At the r2SCAN+rVV10 level, tris(cyclopentadienyl)lanthanum adsorbed on bare W(110) (1.13 nm² cell) (remark: crowded by its periodic images; the adsorbed molecule has a nearly broken bond) shows a molecular adsorption energy (negative if bound) of -3.66 eV.
According to RPBE//r2SCAN+rVV10, dichlorobis(cyclopentadienyl)hafnium adsorbed on bare C54-TiSi2(001) (1.57 nm² cell) (remark: not checked against measurements; the adsorbed molecule has a nearly broken bond; the slab has a lower form) has a molecular adsorption energy (negative if bound) of -0.12 eV.
According to rev-vdW-DF2//r2SCAN+rVV10, RuO4 adsorbed on a full inhibitor layer of methanesulfonic acid (bound by MeSO3H + OH* → CH3SO3* + H2O; 0.7 per nm²) on methylated amorphous SiO2 (a model of SiOCH), with 2.8 Si-CH3 and 1.4 OH per nm² (1.45 nm² cell) (remark: not checked against measurements; one patch of a glass that a learned potential made; the slab may have a lower form) has a molecular adsorption energy (negative if bound) of -0.40 eV.
According to r2SCAN+rVV10, dimethylbis(methylcyclopentadienyl)hafnium adsorbed on a full inhibitor layer of acetic acid (bound by AcOH + OH* → C2H3O2* + H2O; 6.7 per nm²), less one molecule per cell, on amorphous HfO$_2$ with 6.7×10¹⁴ OH/cm² (simulation cell cross-section 1.19 nm²) (remark: not checked against measurements; one patch of a glass that a learned potential made) has a molecular adsorption energy (negative if bound) of -0.80 eV.
At the rev-vdW-DF2//r2SCAN+rVV10 level, MoO2Cl2 adsorbed on a full inhibitor layer of acetylacetone (enol) (bound by Hacac → C5H7O2* + ½ H2; 2.7 per nm²) on bare Co(0001) slab (simulation cell cross-section 1.47 nm²) (remark: not checked against measurements; the adsorbed precursor is ionized, so this holds only at about one per cell) shows a molecular adsorption energy (negative if bound) of -0.44 eV.
At the optB88-vdW//r2SCAN+rVV10 level, MoO2Cl2 adsorbed on a full inhibitor layer of (dimethylamino)trimethylsilane (bound by SiMe3(NMe2) → SiC5H14N* + ½ H2; 2.0 per nm²), less one molecule per cell, on bare Mo(110) (1.54 nm² cell) (remark: not checked against measurements) shows a molecular adsorption energy (negative if bound) of -5.07 eV.
At the r2SCAN+rVV10 level, HfCl4 adsorbed on a full inhibitor layer of butylphosphonic acid (bound by BuPO3H2 → PC4H10O3* + ½ H2; 5.4 per nm²), less one molecule per cell, on bare Cu(111) slab (simulation cell cross-section 1.48 nm²) (remark: not checked against measurements; the adsorbed precursor has a lower state, perhaps behind a barrier; the reference layer relaxed to a lower form) shows a molecular adsorption energy (negative if bound) of -0.32 eV.
According to rev-vdW-DF2//r2SCAN+rVV10, bis(cyclopentadienyl)ruthenium adsorbed on amorphous TiO$_2$ with 4.1×10¹⁴ OH/cm² (simulation cell cross-section 1.46 nm²) (remark: not checked against measurements; one patch of a glass that a learned potential made) has a molecular adsorption energy (negative if bound) of -0.93 eV.
At the HSE06-D3(BJ)//r2SCAN+rVV10 level, bis(cyclopentadienyl)dimethylhafnium adsorbed on a full inhibitor layer of acetic acid (bound by AcOH + NH2* → C2H3O2* + NH3; 4.3 per nm²), less one molecule per cell, on a-Si$_3$N$_4$ with 4.3 NH$_2$/nm² and 4.3 NH/nm² (simulation cell cross-section 1.16 nm²) (remark: not checked against measurements; one patch of a glass that a learned potential made; the slab has a lower form) shows a molecular adsorption energy (negative if bound) of -0.94 eV.
According to ωB97M-V//r2SCAN+rVV10, MoO2Br2 adsorbed on amorphous WO3 with 4.1 OH per nm² (a model of tungsten's native oxide) (1.46 nm² cell) (remark: not checked against measurements; one patch of a glass that a learned potential made) has a molecular adsorption energy (negative if bound) of -0.77 eV.
At the optB88-vdW//r2SCAN+rVV10 level, MoCl5 adsorbed on a full inhibitor layer of butanethiol (bound by BuSH + OH* → C4H9S* + H2O; 4.1 per nm²) on a-MoO$_3$ surface (4.1 OH nm⁻²) representing the native oxide of molybdenum (simulation cell cross-section 1.46 nm²) (remark: not checked against measurements; one patch of a glass that a learned potential made) shows a molecular adsorption energy (negative if bound) of -0.97 eV.
At the optB88-vdW//r2SCAN+rVV10 level, Si2Cl6 adsorbed on pristine (100) surface of TiN (simulation cell cross-section 1.16 nm²) (remark: not checked against measurements; the adsorbed molecule has a nearly broken bond) shows a molecular adsorption energy (negative if bound) of -3.08 eV.
At the rev-vdW-DF2//r2SCAN+rVV10 level, (cyclopentadienyl)tris(dimethylamido)hafnium adsorbed on a full inhibitor layer of 3-hexyne (bound by hexyne → C6H9* + ½ H2; 3.2 per nm²), less one molecule per cell, on bare Ru(0001) slab (simulation cell cross-section 1.57 nm²) (remark: not checked against measurements) shows a molecular adsorption energy (negative if bound) of -0.65 eV.
According to r2SCAN+rVV10, MoO2Cl2 adsorbed on a full inhibitor layer of butanethiol (bound by BuSH + OH* → C4H9S* + H2O; 5.2 per nm²), less one molecule per cell, on amorphous InGaZnO4 with 6.9 OH per nm² (1.16 nm² cell) (remark: not checked against measurements; one patch of a glass that a learned potential made; the slab has a lower form) has a molecular adsorption energy (negative if bound) of -0.70 eV.
At the ωB97M-V//r2SCAN+rVV10 level, butanoic acid adsorbed on amorphous Al$_2$O$_3$ with 7.2×10¹⁴ OH/cm² (simulation cell cross-section 1.11 nm²) (remark: not checked against measurements; one patch of a glass that a learned potential made; the slab has a lower form) shows a molecular adsorption energy (negative if bound) of -1.49 eV.
According to rev-vdW-DF2//r2SCAN+rVV10, Ge2H6 adsorbed on clean Si(100)-p(2×2) with buckled dimers (simulation cell cross-section 1.18 nm²) (remark: this method missed its lab check on desorption) has a molecular adsorption energy (negative if bound) of -0.67 eV.